Computed values

crystal  case  method  remark  standard free energy change ΔG° at 25 °C [kJ/mol]
aqueous conversion of [Sn(C2H6O7P2)(H2O)3] (roughly square pyramidal, singlet, ligand bound by 2 phosphoryl O, protonated at alcohol O and phosphoryl O ×2) to [Sn(C2H6O7P2)(H2O)] (seesaw, singlet, ligand bound by 1 alcohol OH and 2 phosphoryl O, protonated at coordinated alcohol O and phosphoryl O ×2)  balanced by liquid water; ligand, in any protonation state: 1-hydroxyethane-1,1-diphosphonate  r2SCAN-D4/SMD//B3LYP-D4 with no outer waters  not checked against measurements  -4.8
the aqueous conversion of [In(C3H5O3)(H2O)4]²⁺ (octahedral, singlet, ligand bound by 1 alcohol OH and 1 carboxyl O, protonated at coordinated alcohol O) to [In(C3H5O3)(H2O)5]²⁺ (pentagonal bipyramidal, singlet, ligand bound by 2 carboxyl O, protonated at alcohol O)  balanced by liquid water; ligand, in any protonation state: L-lactate  ωB97M-V/SMD//B3LYP-D4 with no outer waters  not checked against measurements  -1.9
aqueous conversion of [PbF(H2O)3]⁺ (distorted seesaw, singlet) to [PbF(H2O)5]⁺ (pentagonal pyramidal, singlet)  water in the balanced reaction taken as liquid  ωB97M-V/SMD//B3LYP-D4 with no outer waters  not checked against measurements  17.8
the aqueous conversion of [Pb(H2PO4)(H2O)4]⁺ (square pyramidal, singlet, ligand bound by 1 phosphoryl O, protonated at phosphoryl O ×2) to [Pb(H2PO4)(H2O)6]⁺ (pentagonal bipyramidal, singlet, ligand bound by 1 phosphoryl O, protonated at phosphoryl O ×2)  balanced by liquid water; ligand, in any protonation state: phosphate  ωB97M-V/SMD//B3LYP-D4 with 12 explicit outer waters and a learned potential's vibrations  not checked against measurements; unsure by about 10 kJ/mol  22.0
the aqueous conversion of [ReO2Cl2(OH)(H2O)] (distorted octahedral, singlet) to [ReO2Cl2(OH)] (trigonal bipyramidal, singlet)  balanced by liquid water  ωB97M-V/SMD//B3LYP-D4 with no outer waters  not checked against measurements  20.4
aqueous conversion of [Cd(OH)2(H2O)3] (distorted square pyramidal, singlet) to [Cd(OH)2(H2O)] (T-shaped, singlet)  water in the balanced reaction taken as liquid  PBE0-D3(BJ)/SMD//B3LYP-D4 with no outer waters  not checked against measurements  -7.2
aqueous conversion of [Cu(C5H7O2)(H2O)4]⁺ (octahedral, doublet, ligand bound by 2 carbonyl O) to [Cu(C5H7O2)(H2O)2]⁺ (square planar, doublet, ligand bound by 2 carbonyl O)  balanced by liquid water; ligand, in any protonation state: acetylacetonate  r2SCAN-D4/SMD//B3LYP-D4 with no outer waters  not checked against measurements  4.4
aqueous conversion of [Al(C6H5O2)(H2O)4]²⁺ (octahedral, singlet, ligand bound by 1 phenolic O and 1 phenolic OH, protonated at coordinated phenolic O) to [Al(C6H5O2)(H2O)5]²⁺ (octahedral, singlet, ligand bound by 1 phenolic O, protonated at phenolic O)  balanced by liquid water; ligand, in any protonation state: catecholate  r2SCAN-D4/SMD//B3LYP-D4 with no outer waters  not checked against measurements  4.2
aqueous conversion of [CeF2(H2O)6]⁺ (dodecahedral, doublet) to [CeF2(H2O)4]⁺ (octahedral, doublet)  water in the balanced reaction taken as liquid  PBE0-D3(BJ)/SMD//B3LYP-D4 with no outer waters  not checked against measurements  -10.2
aqueous conversion of [Pb(H3SiO4)(H2O)3]⁺ (distorted seesaw, singlet, ligand bound by 1 O, protonated at O ×3) to [Pb(H3SiO4)(H2O)2]⁺ (trigonal pyramidal, singlet, ligand bound by 1 O, protonated at O ×3)  balanced by liquid water; ligand, in any protonation state: silicate  LC-ωPBE-D3(BJ)/SMD//B3LYP-D4 with no outer waters  not checked against measurements  -6.1
aqueous conversion of [TaO(C6H4O2)(OH)2(H2O)]⁻ (distorted octahedral, singlet, ligand bound by 2 phenolic O) to [Ta(C6H4O2)(OH)4]⁻ (octahedral, singlet, ligand bound by 2 phenolic O)  balanced by liquid water; ligand, in any protonation state: catecholate  ωB97M-V/SMD//B3LYP-D4 with no outer waters  not checked against measurements  -3.0
aqueous conversion of [WO3(H3SiO4)]⁻ (tetrahedral, singlet, ligand bound by 1 O, protonated at O ×3) to [WO2(H3SiO4)(OH)2]⁻ (square pyramidal, singlet, ligand bound by 1 O, protonated at O ×3)  balanced by liquid water; ligand, in any protonation state: silicate  ωB97M-V/SMD//B3LYP-D4 with 12 explicit outer waters and a learned potential's vibrations  not checked against measurements; unsure by about 10 kJ/mol  19.0
aqueous conversion of [Ta(SO3)(OH)3(H2O)] (octahedral, singlet, ligand bound by 2 O) to [Ta(HSO3)(OH)4(H2O)] (octahedral, singlet, ligand bound by 1 O, protonated at O)  balanced by liquid water; ligand, in any protonation state: sulfite  ωB97M-V/SMD//B3LYP-D4 with 12 explicit outer waters and a learned potential's vibrations  not checked against measurements; unsure by about 10 kJ/mol  24.0
the aqueous conversion of [Ti(C2O4)2(OH)2]²⁻ (distorted octahedral, singlet, ligand bound by 4 carboxyl O) to [TiO(C2O4)2]²⁻ (square pyramidal, singlet, ligand bound by 4 carboxyl O)  balanced by liquid water; ligand, in any protonation state: oxalate  LC-ωPBE-D3(BJ)/SMD//B3LYP-D4 with no outer waters  not checked against measurements  4.4
the aqueous conversion of [Mg(C2O4)(H2O)4] (octahedral, singlet, ligand bound by 2 carboxyl O) to [Mg(C2O4)(H2O)5] (octahedral, singlet, ligand bound by 1 carboxyl O)  balanced by liquid water; ligand, in any protonation state: oxalate  PBE0-D3(BJ)/SMD//B3LYP-D4 with no outer waters  not checked against measurements  29.3
aqueous conversion of [WO(C3H4O3)(OH)2(H2O)] (octahedral, singlet, ligand bound by 1 alcohol O and 1 carboxyl O) to [WO2(C3H5O3)(OH)(H2O)] (octahedral, singlet, ligand bound by 1 alcohol OH and 1 carboxyl O, protonated at coordinated alcohol O)  balanced by liquid water; ligand, in any protonation state: L-lactate  ωB97M-V/SMD//B3LYP-D4 with 12 explicit outer waters and a learned potential's vibrations  not checked against measurements; unsure by about 10 kJ/mol  2.0
aqueous-phase transformation of octahedral [Zn(OH)(H2O)5]⁺ (S = 0) into trigonal bipyramidal [Zn(OH)(H2O)4]⁺ (S = 0)  water in the balanced reaction taken as liquid  LC-ωPBE-D3(BJ)/SMD//B3LYP-D4 with no outer waters  not checked against measurements  -8.6
aqueous conversion of [Pb(C3H4N2)(OH)(H2O)2]⁺ (distorted seesaw, singlet, ligand bound by 1 ring N, protonated at ring N) to [Pb(C3H4N2)(OH)(H2O)]⁺ (trigonal pyramidal, singlet, ligand bound by 1 ring N, protonated at ring N)  balanced by liquid water; ligand, in any protonation state: pyrazole  ωB97M-V/SMD//B3LYP-D4 with no outer waters  not checked against measurements  -3.7
aqueous conversion of [TiO(OH)4]²⁻ (distorted square pyramidal, singlet) to [Ti(OH)6]²⁻ (octahedral, singlet)  water in the balanced reaction taken as liquid  PBE0-D3(BJ)/SMD//B3LYP-D4 with no outer waters  not checked against measurements  25.0
aqueous conversion of [TeO(C2H4NO2)(OH)4]⁻ (octahedral, singlet, ligand bound by 1 amine N) to [TeO2(C2H4NO2)(OH)2]⁻ (octahedral, singlet, ligand bound by 1 amine N and 1 carboxyl O)  balanced by liquid water; ligand, in any protonation state: glycinate  LC-ωPBE-D3(BJ)/SMD//B3LYP-D4 with no outer waters  not checked against measurements  7.8
aqueous conversion of [Te(C6H5O7)(OH)4]⁻ (octahedral, singlet, ligand bound by 1 alcohol O and 1 carboxyl O, protonated at carboxyl O) to [TeO(C6H5O7)(OH)2]⁻ (octahedral, singlet, ligand bound by 1 alcohol O and 2 carboxyl O, protonated at carboxyl O)  balanced by liquid water; ligand, in any protonation state: citrate  ωB97M-V/SMD//B3LYP-D4 with 12 explicit outer waters and a learned potential's vibrations  not checked against measurements; unsure by about 10 kJ/mol  6.0
aqueous conversion of [Fe(C2H3N3)(H2O)5]²⁺ (octahedral, quintet, ligand bound by 1 ring N, protonated at ring N) to [Fe(C2H3N3)(H2O)4]²⁺ (trigonal bipyramidal, quintet, ligand bound by 1 ring N, protonated at ring N)  balanced by liquid water; ligand, in any protonation state: 1,2,4-triazole  LC-ωPBE-D3(BJ)/SMD//B3LYP-D4 with no outer waters  not checked against measurements  18.9
aqueous conversion of [Zn(H2NSO3)(H2O)5]⁺ (octahedral, singlet, ligand bound by 1 amide N) to [Zn(H2NSO3)(H2O)4]⁺ (trigonal bipyramidal, singlet, ligand bound by 1 amide N)  balanced by liquid water; ligand, in any protonation state: sulfamate  PBE0-D3(BJ)/SMD//B3LYP-D4 with no outer waters  not checked against measurements  11.6
the aqueous conversion of [Mn(C3H2O4)(H2O)4] (octahedral, sextet, ligand bound by 2 carboxyl O) to [Mn(C3H2O4)(H2O)5] (octahedral, sextet, ligand bound by 1 carboxyl O)  balanced by liquid water; ligand, in any protonation state: malonate  ωB97M-V/SMD//B3LYP-D4 with no outer waters  not checked against measurements  21.6
the aqueous conversion of [In(C6H6O7)(H2O)4]⁺ (pentagonal bipyramidal, singlet, ligand bound by 1 alcohol OH and 2 carboxyl O, protonated at carboxyl O and coordinated alcohol O) to [In(C6H6O7)(H2O)3]⁺ (octahedral, singlet, ligand bound by 1 alcohol OH and 2 carboxyl O, protonated at carboxyl O and coordinated alcohol O)  balanced by liquid water; ligand, in any protonation state: citrate  PBE0-D3(BJ)/SMD//B3LYP-D4 with no outer waters  not checked against measurements  -15.3
aqueous conversion of [Pb(HO2)(H2O2)(OH)] (distorted trigonal pyramidal, singlet, ligand bound by 1 O and 1 OH, protonated at O ×2 and coordinated O) to [Pb(HO2)2(H2O)] (trigonal pyramidal, singlet, ligand bound by 2 O, protonated at O ×2)  balanced by liquid water; ligand, in any protonation state: peroxide  LC-ωPBE-D3(BJ)/SMD//B3LYP-D4 with no outer waters  not checked against measurements  1.6
aqueous conversion of [Cu(C2H8N2)(H2O)3]²⁺ (square pyramidal, doublet, ligand bound by 2 amine N) to [Cu(C2H8N2)(H2O)2]²⁺ (square planar, doublet, ligand bound by 2 amine N)  balanced by liquid water; ligand, in any protonation state: ethylenediamine  LC-ωPBE-D3(BJ)/SMD//B3LYP-D4 with no outer waters  not checked against measurements  10.3
aqueous conversion of [Ca(HPO4)(H2O)7] (dodecahedral, singlet, ligand bound by 1 phosphoryl O, protonated at phosphoryl O) to [Ca(HPO4)(H2O)6] (pentagonal bipyramidal, singlet, ligand bound by 1 phosphoryl O, protonated at phosphoryl O)  balanced by liquid water; ligand, in any protonation state: phosphate  r2SCAN-D4/SMD//B3LYP-D4 with no outer waters  not checked against measurements  -2.6
aqueous conversion of [Sb(C6H6O7)(OH)] (distorted seesaw, singlet, ligand bound by 1 alcohol O and 2 carboxyl O, protonated at carboxyl O ×2) to [Sb(C6H6O7)(OH)(H2O)] (seesaw, singlet, ligand bound by 1 alcohol O and 1 carboxyl O, protonated at carboxyl O ×2)  balanced by liquid water; ligand, in any protonation state: citrate  r2SCAN-D4/SMD//B3LYP-D4 with no outer waters  not checked against measurements  8.3
the aqueous conversion of [In(NO3)3(H2O)3] (octahedral, singlet, ligand bound by 3 O) to [In(NO3)3(H2O)4] (capped trigonal prismatic, singlet, ligand bound by 3 O)  balanced by liquid water; ligand, in any protonation state: nitrate  LC-ωPBE-D3(BJ)/SMD//B3LYP-D4 with no outer waters  not checked against measurements  29.4
aqueous conversion of [TiO(C2H4NO2)(OH)3(H2O)]²⁻ (distorted octahedral, singlet, ligand bound by 1 amine N) to [TiO(C2H4NO2)(OH)3]²⁻ (octahedral, singlet, ligand bound by 1 amine N and 1 carboxyl O)  balanced by liquid water; ligand, in any protonation state: glycinate  ωB97M-V/SMD//B3LYP-D4 with no outer waters  not checked against measurements  -19.5
the aqueous conversion of [Si(C2H4NO2)2(OH)4]²⁻ (octahedral, singlet, ligand bound by 2 amine N) to [SiO(C2H4NO2)2(OH)2]²⁻ (trigonal bipyramidal, singlet, ligand bound by 2 amine N)  balanced by liquid water; ligand, in any protonation state: glycinate  r2SCAN-D4/SMD//B3LYP-D4 with no outer waters  not checked against measurements  2.3